At the r2SCAN+rVV10 level, an N atom (bonded to 3 F, and to Hf of the surface) of intact adsorbed NF3 on bare monoclinic-phase HfO$_{2}$ ($\bar{1}$11) substrate (at a coverage of 0.76/nm²) (remark: at best metastable, as a reacted form is lower) shows a minimum bond distance r$_{min}$(N–F) of 1.36 Å, a longest N–F bond length of 1.37 Å, a d(N–Hf_surf) of 2.59 Å and a z coordinate relative to the highest non-hydrogen atom of the slab without adsorbate of 1.4 Å.